Crystal	Symmetry	Case	Method	Remark	Result
amorphous indium gallium oxide with an atomic In:Ga ratio of 1:1	-	hydroxyl's O at interstitial H (charge +1)	r²SCAN with half a core hole	such values missed their lab check; a learned potential made the glass; some sites include a lasting rearrangement of the glass	O K-edge XANES onset shift vs. the same atom without the defect (max of 16 sites) 2.63 eV; 1σ(ΔE_onset) for O K-edge absorption over 16 sites 0.43 eV; shift of the onset of the O K-edge absorption (relative to the same atom without the defect, mean over the 3 sites where it's bonded to 2 In) 2.04 eV; avg. O K-edge XAS ΔE_onset (5 sites bonded to 2 In + 1 Ga, ref. same atom without defect) 2.26 eV; shift of the onset of the O K-edge absorption (relative to the same atom without the defect, mean over the 3 sites where it's bonded to 3 In) 2.17 eV; avg. O K-edge XAS ΔE_onset (4 sites bonded to 1 In + 1 Ga, ref. same atom without defect) 1.56 eV
elementary step C₂H₂_ad → 2 CH_ad on Ir(111) with a Zn precoverage of 15.5 × 10¹⁴ atoms/cm²	-	in-plane cell area 1.03 nm²	rev-vdW-DF2	not checked against measurements	reaction energy for separately adsorbed reactants and products 1.85 eV
TiSi₂ (titanium disilicide)	Fddd	interstitial N (Nᵢ), P_NH₃ = P_H₂ = 1 bar, solid solution only, compounds not considered	RPBE on rescaled r²SCAN geometries	not checked against measurements	log10 of the nitrogen solubility (atoms per host atom) at 100 °C -20.0; log10 of the nitrogen solubility (atoms per host atom) at 400 °C -10.6; log10 of the nitrogen solubility (atoms per host atom) at 800 °C -6.1
SiC (silicon carbide)	P6₃mc	As_Si at the C-core 30° Shockley partial in the basal plane, 4H polytype, Burgers vector 1/3⟨1-100⟩, line along ⟨11-20⟩, glide plane (0001), core structure: glide set, with its core atoms paired along the line, one defect per 12.3 Å of line	r²SCAN	this method missed its lab check in Si	binding energy to the dislocation (positive = attractive) at a Fermi level 0.44 eV above the VBM 0.22 eV; binding energy to the dislocation (positive = attractive) at a Fermi level 1.85 eV above the VBM 1.19 eV
the second transition state in the aqueous oxidation of the Ga-As bond of GaCl2(H2O)-AsH2 (a cluster model of GaAs) by Br2	-	3 further explicit waters, etchant at 1 mol/L, multistep oxidation; at this point: As-O forms, As-Br breaks and H transfer	B3LYP-D4/C-PCM	-	distance between the central Ga and the leaving As 2.499 angstrom; imaginary frequency (absolute value) 198 cm^-1
Σ9 (552)/(-1-12)[1-10] asymmetric tilt grain boundary in CsCl-type RuAl	-	-	PBEsol	not checked against measurements	specific grain boundary energy 1.758 J m-2
elementary step CH₂NH* + * → CH₂* + NH* on Ru(101̄1)	-	-	harmonic transition-state theory on rev-vdW-DF2	this method missed its lab check on barriers	log10(kf/s⁻¹) at 200 °C 0.9; log10(kf/s⁻¹) at 300 °C 3.2; log10(kf/s⁻¹) at 400 °C 4.8; log10 of the reverse rate coefficient in s⁻¹ per surface site at 300 °C, for unit coverages of the reacting species -4.5; common logarithm of the reaction probability per molecule striking the surface from the gas at 300 °C 0.0
HfCp2Me2 adsorbed on hydroxylated anatase TiO2(001), with 4.7 terminal OH per nm²	-	coverage 0.78 per nm², intact	r²SCAN+rVV10	the real surface's reconstruction is left out	closest nonbonded contact between adsorbate H and surface Ti 3.02 angstrom; largest change in hafnium-carbon bond length on adsorption 0.022 angstrom
Si(111), with one F on each top Si atom	-	etch step (*Si)SiF3 + H2O(g) → *SiH + SiF3(OH)(g) (H2O breaking the last Si-Si back bond; once the site has reacted with 2 F2), 1.15 nm² cell	rev-vdW-DF2//r²SCAN+rVV10	r2SCAN+rVV10 missed its lab check on barriers; an adsorbed atom starts beneath the surface; other bonds change too	energy barrier from the adsorbed reactants to the transition state 0.50 eV; transition-state energy relative to the separated reactants 0.13 eV; effective barrier (largest energy rise from an earlier to a later state along the pathway, including desorption) 0.56 eV
amorphous indium zinc oxide with an atomic In:Zn ratio of 1:1	-	Zn atom (neighbours O at 1.96, 1.98 and 2.15 Å; H at 1.61 Å; nearest metal Zn at 2.89 Å; 1.61 Å from the defect) at an O vacancy holding two H (charge 0; as two H on metals; the missing O was bonded to 2 In and 1 Zn; nearest metals Zn at 1.9 Å, In at 2.0 Å, In at 2.1 Å, In at 3.1 Å and In at 3.4 Å)	LAK ΔSCF on r²SCAN geometries	not checked against measurements; a learned potential made the glass; includes a lasting rearrangement of the glass	ΔBE(Zn 2p) relative to the Zn mean in the defect-free film 0.34 eV
SiH₃N(CH₃)₂/t-MoSi₂(112) (Si-terminated)	-	-	optB88-vdW//rev-vdW-DF2	the same calculation in rev-vdW-DF2 missed its lab check on binding energies	harmonic Gibbs free energy of adsorption at 10 Pa and 200 °C 0.10 eV; harmonic Gibbs free energy of adsorption at 10 Pa and 300 °C 0.37 eV; harmonic Gibbs free energy of adsorption at 10 Pa and 400 °C 0.65 eV
polar orthorhombic (Pca21) Hf0.5Zr0.5O2 with Ga on 12.5% of the cation sites and Nb on 12.5% of the cation sites	-	stress-free, one quasi-random Hf12Zr12Ga4Nb4O64 cell, single domain, axis 1 the long one and 3 along the polarization as counted from fluorite	r²SCAN+rVV10	not checked against measurements; uncertain, as one strain is very soft	piezoelectric charge coefficient (d31) -13.3 pm/V; piezoelectric charge coefficient (d32) -3.3 pm/V; piezoelectric charge coefficient (d15) -8.6 pm/V; piezoelectric charge coefficient (d24) 12.3 pm/V
amorphous multicomponent oxide with In, Ga and Zn cations in a mole ratio of 1:1:2	-	O atom (bonded to 2 In and 2 Zn; 2.69 Å from the defect) at interstitial H (charge +1; as a hydroxyl; nearest metals Ga at 2.4 Å, Zn at 2.5 Å, Zn at 2.6 Å, Zn at 2.8 Å and Ga at 2.9 Å)	LAK on r²SCAN geometries	such values missed their lab check; a learned potential made the glass	C_Q (e²qQ/h) of ¹⁷O -1.73 MHz
pristine NiSi(010) in the Pnma setting, where b is the smallest lattice parameter	-	reaction MoCl5 → MoCl4* + Cl* at a full inhibitor layer of aniline (bound by aniline → C6H6N* + H*; 2.7 per nm²), less one molecule per cell,, A = 1.13 nm² per cell	r²SCAN+rVV10	not checked against measurements; other bonds change too; the slab has a lower form	reaction energy before product desorption, relative to the separated reactants -4.07 eV
α-quartz SiO2	P3221	As on Si's site next to S on O's site, charge -1, atom: Si with 3 O at 1.61 to 1.63 Å and 1 S at 2.08 Å, 2.1 Å from the defect	HSE06 ΔSCF on r²SCAN geometries	such values missed their lab check; the frozen core may make Si's shifts 10 to 20% too large	Si 2p core-level shift relative to the perfect crystal -1.41 eV
HF₂⁻-mediated Ge–O bond scission in the GeO₂ model cluster GeCl₂(OH)-OGeH₃ in water	-	3 extra explicit H2O, [etchant] = 1 M, associative pathway	LC-ωPBE-D3(BJ)/SMD//B3LYP-D4	this method missed its lab check	largest free energy barrier at 25 °C measured from the reactants or any preceding minimum 41.2 kJ mol⁻¹; common logarithm of the transition-state theory (TST) rate per bond per second in 1 molar etchant at 25 °C 5.6
amorphous Ga2O3	-	O atom (bonded to 3 Ga at 1.81 to 1.90 Å) (the higher in coupling of 2 such), defect-free, quenched sample 1	r²SCAN	such values missed their lab check; a learned potential made the glass	C_Q (e²qQ/h) of ¹⁷O 6.09 MHz; electric field gradient asymmetry parameter 0.21
AlBrCl₃ on Al/Sc-terminated Al₃Sc(111)	-	-	rev-vdW-DF2	-	minimum adsorbate–surface Br–Sc distance 2.91 angstrom; minimum adsorbate–surface Cl–Sc distance 2.68 angstrom; length of the Al–Br bond in the adsorbed state 2.44 angstrom; maximum Al-Cl bond length within the adsorbate 2.23 angstrom
amorphous indium zinc oxide with an atomic In:Zn ratio of 1:3	-	Zn atom (bonded to 4 O; 2.53 Å from the defect) at interstitial H (charge -1; as a hydroxyl; nearest metals Zn at 2.3 Å, Zn at 2.5 Å, Zn at 2.6 Å, In at 2.7 Å and Zn at 3.0 Å)	LAK on r²SCAN geometries	such values missed their lab check; a learned potential made the glass; it may ionize in a larger cell; metals trap two of the electrons, and in HSE06 such forms are almost never as stable as charge +1	⁶⁷Zn quadrupole coupling C_Q (eQV_zz/h) 21.4 MHz
La/Mo co-substituted Pca2₁ HfO₂ (La on 6.25% of cation sites, Mo on 3.12% of cation sites)	-	fully relaxed Hf₂₉La₂MoO₆₄ supercell, one special quasi-random structure	PBEsol	-	average clamped static dielectric constant 25.2; static dielectric constant along the long a axis at fixed strain 21.9; ε22^S (static) 28.3; κ along the polar axis c (static, fixed strain) 25.6
PbSc₃C	Pm3̄m	r2SCAN lattice parameters and atomic positions	PBEsol + Boltzmann transport with a constant mean free path	the same calculation in r2SCAN missed its lab check	295 K ordinary Hall coeff. (low field, − for electrons, + for holes) -4.30 ×10⁻¹⁰ m³/C
freestanding (101)-oriented HfO₂ thin film 8 cation layers thick, cut from the ferroelectric orthorhombic Pca2_1 phase	-	c as the polar axis, H⁺ adsorbed on the negative surface and O exchanged for N on the positive surface, 1 of each per cell of area 36 Å²	one-shot HSE06 on r²SCAN+rVV10 orbitals and geometries	not checked against measurements	surface energy per unit area (mean of both faces, relative to the crystal and free NH3 and H2O at 0 K) 1.92 J m-2; energy measured from bulk monoclinic (P21/c) and reservoirs of free NH₃ and H₂O at 0 K 616.8 meV per cation; polymorph energy of the bulk from which the slab was cut, measured from the monoclinic (P21/c) bulk 71.9 meV per cation; reaction energy ΔEr of the bare film with NH₃, releasing H₂O, per pair of charges placed on the faces (negative if exothermic) -0.055 eV
Ni₂Si (dinickel silicide)	Pnma	interstitial H (Hᵢ), lowest-energy site, H referenced to gas-phase H₂	PBEsol on rescaled r²SCAN geometries	not checked against measurements	energy of solution ΔE_sol (ZPE not included) 0.75 eV; energy of dissolution (r2SCAN ZPVE included) 0.76 eV
interstitial H at the Σ3 (112)[1-10] symmetric tilt grain boundary in fluorite CoSi2	-	preferred segregation site, areal solute density 1/1.04 nm⁻²	r²SCAN	-	nearest Co neighbor distance of the H solute 1.52 angstrom; nearest Si neighbor distance of the H solute 1.77 angstrom; Bader charge of solute H -0.38 e; atomic volume of the H solute (Voronoi) 11.2 Å3